Computed values

Formula & Symmetry & Theory & Result \\
\hline
MgHf$_3$N & Pm$\bar{3}$m & DFT (r2SCAN) & exothermicity of the reaction with Mg(s) 0.00 eV per Mg atom; mass of Mg taken up in step 1 relative to initial sample mass 0.0 % \\
NaCl(100) on Bi$_{12}$SiO$_{20}$(110) & - & r²SCAN+rVV10 with HSE06 band edges & valence band offset (NaCl relative to Bi$_{12}$SiO$_{20}$) -0.909 eV; conduction band offset (NaCl relative to Bi$_{12}$SiO$_{20}$) 2.41 eV \\